Relaxed structures from a DFT study of Sn on Si's site at the C core of the 90° Shockley partial in SiC (F-43m)

They can include metastable forms and reference structures, such as a clean host or a free molecule. Learned potentials proposed many of the starting structures, and made any amorphous part.

The defect in the dipole's cell (C288Si287Sn), relaxed in r2SCAN:
576
Lattice="15.0888 -15.1411 0.0158 16.9147 15.1411 -0.0209 0 0 12.3218" pbc="T T T"
Si 17.466 -12.303 0.02
C 12.051 -10.415 0.01
C 17.41 -10.427 0.027
Si 13.836 -9.779 0.01
Si 19.158 -9.75 0.009
C 8.428 -7.881 0.022
C 19.17 -7.874 0.023
Si 15.617 -7.26 0.048
Si 20.926 -7.256 0.01
Si 10.221 -7.241 0.012
C 15.645 -5.361 0.004
C 20.933 -5.382 0.007
Si 22.704 -4.786 0.023
Si 6.598 -4.695 0.011
Si 12.087 -4.713 0.003
Si 17.434 -4.733 0.003
C 22.756 -2.9 0.024
C 27.846 -2.918 0.007
C 6.524 -2.804 0.005
C 12.193 -2.82 0.002
C 17.539 -2.842 0.001
Si 2.874 -2.197 0.01
Si 14.028 -2.176 0.012
C 2.616 -0.311 0.032
C 14.291 -0.298 0.01
Si 0.81 0.318 0.004
Si 6.051 0.359 0.017
C 16.277 2.217 0
C 27.266 2.157 0.005
Si 18.078 2.845 -0.005
Si 29.043 2.828 -0.007
Si 12.824 2.903 0
C 18.152 4.735 0.001
C 23.544 4.682 0.029
C 12.868 4.767 0.005
Si 25.344 5.331 0.006
Si 14.629 5.38 0.003
Si 19.948 5.356 0.005
C 9.345 7.241 -0.003
C 14.637 7.257 0.005
C 19.964 7.254 0.002
Si 11.107 7.852 0.019
Si 16.4 7.889 -0.001
Si 21.752 7.888 0.007
C 11.083 9.715 0.047
C 16.363 9.775 -0.004
C 21.729 9.789 -0.004
Si 12.829 10.355 0.005
Si 18.127 10.409 -0.008
C 18.03 12.297 -0.015
Si 14.471 12.907 -0.018
Si 10.914 0.502 0.138
Si 23.541 2.756 0.066
Si 24.525 -2.324 0.171
C 25.057 -0.5 0.607
Si 8.814 0.505 1.165
C 26.591 -0.494 1.316
C 9.408 -2.731 1.449
C 13.052 -12.936 1.546
Si 14.816 -12.297 1.55
C 14.74 -10.407 1.549
C 20.041 -10.374 1.534
C 11.125 -7.885 1.547
C 21.792 -7.885 1.543
Si 12.927 -7.252 1.548
C 12.965 -5.35 1.548
C 18.295 -5.37 1.544
C 7.546 -5.297 1.548
Si 20.07 -4.754 1.546
Si 9.364 -4.659 1.509
Si 14.771 -4.725 1.547
C 20.151 -2.869 1.54
C 14.878 -2.831 1.549
Si 16.696 -2.201 1.54
Si 11.336 -2.149 1.528
C 22.172 -0.382 1.489
C 16.936 -0.315 1.527
Si 18.761 0.312 1.499
Si 30.174 0.311 1.511
C 3.268 2.216 1.538
C 13.646 2.227 1.543
C 18.959 2.201 1.528
C 8.451 2.318 1.465
Si 20.793 2.805 1.533
Si 4.987 2.897 1.518
Si 10.201 2.948 1.524
Si 15.424 2.854 1.542
C 15.494 4.74 1.543
C 20.843 4.71 1.543
C 26.241 4.667 1.539
C 10.223 4.796 1.538
Si 6.705 5.399 1.509
Si 11.991 5.383 1.544
Si 17.274 5.37 1.541
C 17.289 7.26 1.54
Si 13.749 7.874 1.547
Si 19.069 7.891 1.54
C 13.715 9.75 1.548
C 19.039 9.787 1.535
Si 15.463 10.395 1.536
Si 20.819 10.43 1.534
C 15.371 12.28 1.524
Si 17.109 12.929 1.523
C 16.887 14.819 1.519
Si 11.129 -9.803 1.552
Si 16.512 -9.778 1.553
C 16.498 -7.888 1.57
Si 18.271 -7.253 1.55
Si 23.557 -7.294 1.552
Si 7.536 -7.23 1.561
C 23.547 -5.446 1.559
Si 25.295 -4.838 1.625
C 3.824 -2.815 1.555
Si 21.926 -2.273 1.554
Si 26.967 -2.329 1.555
Si 5.61 -2.146 1.568
C 5.339 -0.261 1.613
C 11.756 -0.297 1.59
Si 3.484 0.335 1.566
Si 13.497 0.338 1.563
Si 26.268 2.727 1.552
Si 22.65 5.329 1.568
C 11.992 7.245 1.555
C 22.66 7.253 1.55
C 25.265 -2.995 1.715
C 24.382 2.107 1.657
Si 23.92 0.232 1.869
C 9.092 -0.276 2.893
Si 8.599 -2.103 3.021
C 29.278 -0.336 3.011
Si 21.341 0.269 3.019
Si 27.402 0.265 2.963
Si 7.582 2.945 3.014
C 7.587 4.799 3.042
C 15.717 -12.929 3.089
Si 17.47 -12.294 3.092
C 12.05 -10.422 3.088
C 17.403 -10.411 3.087
Si 13.835 -9.782 3.087
Si 19.157 -9.766 3.081
C 8.437 -7.883 3.096
C 13.822 -7.886 3.086
C 19.144 -7.892 3.083
Si 15.61 -7.256 3.085
Si 20.906 -7.276 3.08
Si 10.233 -7.23 3.084
C 15.645 -5.363 3.084
C 20.908 -5.418 3.085
C 10.254 -5.301 3.071
Si 22.673 -4.846 3.092
Si 12.079 -4.702 3.087
Si 17.433 -4.735 3.083
Si 6.65 -4.637 3.093
C 22.678 -3.02 3.089
C 27.85 -2.903 3.102
C 12.163 -2.803 3.096
C 17.536 -2.846 3.08
C 6.645 -2.67 3.091
Si 2.866 -2.202 3.088
Si 14.023 -2.186 3.091
Si 19.327 -2.224 3.077
C 2.623 -0.314 3.087
C 14.295 -0.302 3.112
C 19.547 -0.335 3.056
Si 0.823 0.32 3.07
Si 10.863 0.349 3.091
Si 16.103 0.327 3.086
C 11.015 2.239 3.06
C 16.284 2.215 3.078
C 21.657 2.157 3.096
C 27.243 2.164 3.064
C 5.828 2.346 3.068
Si 18.085 2.842 3.073
Si 29.033 2.819 3.06
Si 12.788 2.861 3.076
C 12.846 4.74 3.083
C 18.157 4.736 3.078
C 23.543 4.682 3.128
Si 25.349 5.329 3.086
Si 9.348 5.399 3.074
Si 14.618 5.366 3.082
Si 19.953 5.359 3.082
C 14.629 7.246 3.085
C 9.349 7.252 3.082
C 19.973 7.264 3.079
Si 11.113 7.848 3.102
Si 16.395 7.883 3.08
Si 21.765 7.905 3.084
C 11.094 9.7 3.129
C 16.359 9.77 3.076
C 21.76 9.829 3.075
Si 12.829 10.359 3.094
Si 18.123 10.405 3.073
C 18.025 12.293 3.064
Si 14.466 12.916 3.055
Si 6.017 0.497 3.216
Si 23.531 2.758 3.185
Si 24.359 -2.348 3.267
C 23.845 -0.514 3.731
Si 8.107 0.509 4.253
C 22.305 -0.502 4.404
C 26.734 -0.381 4.547
C 13.038 -12.939 4.622
Si 14.81 -12.303 4.627
C 14.736 -10.411 4.628
C 20.039 -10.37 4.627
Si 11.147 -9.78 4.629
Si 16.51 -9.781 4.621
C 11.135 -7.872 4.622
C 16.496 -7.891 4.601
C 21.794 -7.883 4.616
Si 18.268 -7.258 4.617
Si 23.558 -7.284 4.635
Si 7.534 -7.232 4.634
Si 12.932 -7.247 4.624
C 12.97 -5.35 4.622
C 18.29 -5.377 4.624
C 23.549 -5.429 4.644
C 7.546 -5.301 4.632
Si 20.064 -4.768 4.623
Si 9.361 -4.662 4.622
Si 14.774 -4.725 4.624
C 20.137 -2.893 4.621
C 3.806 -2.833 4.623
C 14.884 -2.835 4.624
C 9.4 -2.733 4.619
Si 21.908 -2.329 4.611
Si 26.961 -2.272 4.631
Si 16.698 -2.202 4.621
Si 5.575 -2.147 4.628
C 16.939 -0.316 4.621
Si 3.421 0.326 4.644
Si 13.433 0.349 4.645
Si 18.742 0.316 4.603
Si 30.153 0.308 4.57
C 3.26 2.216 4.617
C 13.634 2.229 4.619
C 18.947 2.206 4.617
C 8.44 2.319 4.55
Si 20.773 2.82 4.621
Si 26.338 2.807 4.637
Si 4.983 2.903 4.618
Si 10.195 2.902 4.599
Si 15.422 2.851 4.616
C 15.492 4.738 4.621
C 20.836 4.72 4.626
C 26.276 4.712 4.621
C 10.218 4.767 4.61
Si 22.643 5.341 4.648
Si 6.707 5.398 4.592
Si 11.985 5.373 4.627
Si 17.273 5.367 4.619
C 11.99 7.237 4.639
C 17.288 7.256 4.62
C 22.657 7.259 4.628
Si 13.749 7.868 4.627
Si 19.067 7.886 4.62
C 13.717 9.742 4.627
C 19.035 9.78 4.613
Si 15.463 10.396 4.615
Si 20.813 10.421 4.614
C 15.37 12.285 4.602
Si 17.11 12.93 4.601
C 16.889 14.822 4.583
Si 25.304 -4.826 4.683
C 25.28 -2.975 4.739
Si 11.293 -2.152 4.65
C 5.165 -0.287 4.682
C 11.574 -0.266 4.694
C 24.556 2.142 4.741
Si 24.989 0.259 4.954
C 7.826 -0.285 5.963
Si 21.513 0.26 6.048
C 17.41 -10.427 6.149
C 19.17 -7.874 6.143
Si 15.617 -7.26 6.125
C 10.267 -5.327 6.149
Si 8.319 -2.138 6.094
C 19.634 -0.337 6.102
C 29.361 -0.341 6.125
Si 16.091 0.33 6.15
Si 27.567 0.263 6.081
C 21.688 2.158 6.137
C 5.876 2.253 6.145
Si 7.59 2.933 6.102
C 7.582 4.789 6.128
Si 9.347 5.387 6.148
C 18.03 12.297 6.146
Si 14.471 12.907 6.143
C 15.71 -12.931 6.169
Si 17.465 -12.302 6.163
C 12.051 -10.415 6.171
Si 13.836 -9.779 6.17
Si 19.158 -9.75 6.156
C 8.428 -7.881 6.172
C 13.822 -7.883 6.169
Si 20.927 -7.257 6.153
Si 10.221 -7.241 6.156
C 15.645 -5.361 6.168
C 20.933 -5.382 6.166
Si 22.704 -4.786 6.183
Si 6.598 -4.695 6.171
Si 12.087 -4.713 6.161
Si 17.434 -4.732 6.164
C 22.756 -2.901 6.184
C 27.847 -2.918 6.167
C 6.524 -2.804 6.167
C 12.193 -2.82 6.159
C 17.539 -2.842 6.162
Si 2.874 -2.198 6.172
Si 14.028 -2.176 6.155
Si 19.339 -2.22 6.153
C 2.615 -0.311 6.193
C 14.29 -0.298 6.159
Si 0.81 0.318 6.164
Si 6.052 0.359 6.178
C 16.277 2.217 6.158
C 27.266 2.157 6.166
C 11.072 2.347 6.154
Si 18.078 2.845 6.155
Si 23.541 2.756 6.225
Si 29.043 2.828 6.154
Si 12.824 2.903 6.16
C 18.152 4.736 6.161
C 23.543 4.682 6.188
C 12.868 4.767 6.166
Si 25.344 5.331 6.163
Si 14.629 5.38 6.164
Si 19.948 5.356 6.165
C 9.345 7.241 6.158
C 14.637 7.257 6.167
C 19.964 7.254 6.162
Si 11.107 7.852 6.181
Si 16.4 7.889 6.161
Si 21.752 7.888 6.167
C 11.084 9.715 6.208
C 16.363 9.775 6.157
C 21.729 9.789 6.157
Si 12.829 10.355 6.166
Si 18.127 10.409 6.153
Si 24.525 -2.324 6.33
Si 10.914 0.502 6.299
C 25.057 -0.501 6.767
Si 8.814 0.505 7.328
C 16.586 -7.952 7.546
C 26.59 -0.496 7.476
C 9.409 -2.732 7.61
C 22.173 -0.381 7.65
C 8.45 2.319 7.627
C 13.05 -12.939 7.707
Si 14.814 -12.3 7.711
C 14.738 -10.407 7.71
C 20.034 -10.369 7.69
Si 11.117 -9.811 7.71
Si 16.525 -9.805 7.678
C 11.092 -7.89 7.693
C 21.782 -7.883 7.698
Si 12.88 -7.261 7.692
Si 18.301 -7.258 7.675
Si 23.551 -7.294 7.711
Si 7.537 -7.231 7.718
C 12.965 -5.352 7.709
C 18.295 -5.369 7.705
C 23.545 -5.446 7.72
C 7.547 -5.297 7.708
Si 20.072 -4.753 7.706
Si 9.365 -4.661 7.668
Si 14.763 -4.679 7.691
C 20.153 -2.867 7.701
C 3.824 -2.814 7.716
C 14.87 -2.798 7.694
Si 21.927 -2.272 7.714
Si 26.967 -2.331 7.714
Si 16.698 -2.189 7.698
Si 5.61 -2.146 7.729
Si 11.338 -2.149 7.687
C 11.757 -0.298 7.75
C 16.936 -0.307 7.685
Si 3.482 0.34 7.725
Si 13.499 0.336 7.718
Si 18.762 0.316 7.659
Si 30.173 0.309 7.671
C 3.263 2.223 7.693
C 13.647 2.226 7.701
C 18.96 2.203 7.688
Si 26.263 2.723 7.712
Si 20.793 2.806 7.694
Si 4.984 2.901 7.677
Si 10.201 2.947 7.686
Si 15.425 2.854 7.701
C 15.495 4.74 7.703
C 20.844 4.711 7.703
C 26.233 4.662 7.698
C 10.222 4.796 7.7
Si 22.65 5.329 7.727
Si 6.7 5.401 7.668
Si 11.99 5.383 7.706
Si 17.274 5.37 7.701
C 11.991 7.245 7.717
C 17.29 7.26 7.702
C 22.661 7.252 7.709
Si 13.749 7.874 7.708
Si 19.069 7.891 7.701
C 13.715 9.75 7.709
C 19.04 9.787 7.696
Si 15.463 10.395 7.697
Si 20.82 10.43 7.696
C 15.371 12.28 7.684
Si 17.109 12.929 7.684
C 16.887 14.819 7.679
Si 25.294 -4.839 7.786
C 5.337 -0.259 7.774
C 24.38 2.106 7.817
C 25.265 -2.996 7.875
Si 23.92 0.231 8.029
C 9.093 -0.277 9.054
Si 27.397 0.258 9.123
C 15.715 -12.93 9.25
C 12.022 -10.452 9.25
C 17.397 -10.405 9.248
Si 13.795 -9.818 9.248
Si 19.152 -9.763 9.242
C 13.626 -7.959 9.247
C 19.134 -7.889 9.244
Sn 15.599 -7.253 9.246
Si 20.901 -7.275 9.241
Si 10.22 -7.232 9.244
C 20.907 -5.417 9.246
C 10.253 -5.303 9.232
C 15.651 -5.161 9.245
Si 12.078 -4.702 9.248
Si 17.453 -4.69 9.244
C 17.553 -2.815 9.241
Si 2.866 -2.2 9.249
Si 19.336 -2.209 9.238
Si 8.601 -2.104 9.182
C 2.623 -0.31 9.248
C 19.552 -0.325 9.217
C 29.277 -0.338 9.171
Si 0.823 0.32 9.231
Si 16.104 0.331 9.247
Si 21.343 0.272 9.179
C 11.016 2.238 9.221
C 16.285 2.217 9.239
C 27.232 2.152 9.225
C 5.824 2.35 9.229
Si 18.086 2.844 9.234
Si 29.018 2.802 9.221
Si 7.579 2.947 9.176
Si 12.79 2.858 9.237
C 12.847 4.738 9.244
C 18.158 4.737 9.239
C 7.582 4.801 9.203
Si 25.345 5.326 9.247
Si 9.344 5.399 9.235
Si 14.618 5.365 9.243
Si 19.954 5.359 9.243
C 14.629 7.246 9.246
C 9.342 7.252 9.243
C 19.974 7.265 9.24
Si 16.396 7.883 9.241
Si 21.768 7.905 9.245
C 16.36 9.77 9.237
C 21.761 9.829 9.236
Si 18.123 10.406 9.234
C 18.025 12.294 9.225
Si 14.466 12.916 9.216
Si 17.466 -12.291 9.253
C 8.43 -7.885 9.257
Si 22.673 -4.846 9.253
Si 6.651 -4.638 9.254
C 22.678 -3.02 9.25
C 27.849 -2.904 9.263
C 12.164 -2.802 9.257
C 6.645 -2.67 9.252
Si 14.021 -2.175 9.252
C 14.295 -0.295 9.273
Si 10.865 0.348 9.252
C 21.657 2.159 9.257
Si 23.53 2.757 9.346
C 23.541 4.681 9.289
Si 11.11 7.848 9.263
C 11.093 9.699 9.29
Si 12.828 10.358 9.255
Si 24.359 -2.349 9.428
Si 6.015 0.499 9.376
C 23.846 -0.515 9.892
Si 8.108 0.51 10.412
C 22.306 -0.501 10.565
C 26.733 -0.384 10.71
Si 30.152 0.306 10.732
C 8.44 2.32 10.71
C 16.889 14.821 10.745
C 13.036 -12.943 10.783
Si 14.808 -12.305 10.789
C 14.734 -10.411 10.789
C 20.032 -10.366 10.792
Si 11.135 -9.788 10.793
Si 16.523 -9.809 10.818
C 11.102 -7.877 10.799
C 21.784 -7.881 10.783
Si 12.885 -7.255 10.803
Si 18.297 -7.262 10.814
Si 23.552 -7.284 10.798
Si 7.536 -7.232 10.799
C 12.971 -5.352 10.782
C 18.289 -5.376 10.785
C 23.547 -5.429 10.806
C 7.546 -5.301 10.794
Si 20.065 -4.767 10.785
Si 25.303 -4.827 10.845
Si 9.362 -4.663 10.784
Si 14.767 -4.68 10.801
C 20.139 -2.891 10.782
C 3.807 -2.833 10.784
C 14.877 -2.803 10.8
C 9.401 -2.734 10.78
Si 21.91 -2.329 10.773
Si 26.96 -2.274 10.794
Si 11.295 -2.152 10.813
Si 16.7 -2.19 10.785
Si 5.575 -2.147 10.789
C 5.164 -0.285 10.842
C 16.939 -0.308 10.784
Si 3.42 0.331 10.807
Si 13.435 0.348 10.811
Si 18.743 0.32 10.765
C 3.256 2.223 10.783
C 13.636 2.228 10.782
C 18.948 2.208 10.778
Si 20.774 2.821 10.782
Si 26.333 2.803 10.798
Si 4.98 2.907 10.781
Si 10.195 2.902 10.759
Si 15.422 2.851 10.779
C 15.493 4.738 10.782
C 20.837 4.721 10.788
C 26.268 4.707 10.784
C 10.217 4.767 10.769
Si 22.643 5.341 10.81
Si 6.702 5.399 10.755
Si 11.985 5.372 10.787
Si 17.274 5.367 10.78
C 11.989 7.237 10.799
C 17.288 7.256 10.781
C 22.658 7.259 10.791
Si 13.749 7.868 10.788
Si 19.068 7.886 10.78
C 13.717 9.742 10.788
C 19.036 9.78 10.774
Si 15.462 10.396 10.776
Si 20.814 10.421 10.774
C 15.369 12.285 10.763
Si 17.11 12.93 10.762
C 16.583 -7.955 10.947
C 25.279 -2.975 10.901
C 11.576 -0.267 10.856
C 24.553 2.139 10.903
Si 24.988 0.257 11.115
C 7.826 -0.285 12.122
Si 21.513 0.26 12.21
Si 27.567 0.262 12.242
C 15.71 -12.931 12.332
C 13.822 -7.883 12.327
C 10.267 -5.327 12.313
Si 19.339 -2.22 12.314
Si 8.319 -2.138 12.254
C 19.634 -0.337 12.264
C 29.361 -0.341 12.288
Si 16.091 0.33 12.316
C 21.688 2.158 12.299
C 5.876 2.253 12.305
C 11.072 2.347 12.314
Si 7.59 2.933 12.263
C 7.582 4.789 12.289
Si 9.347 5.387 12.308
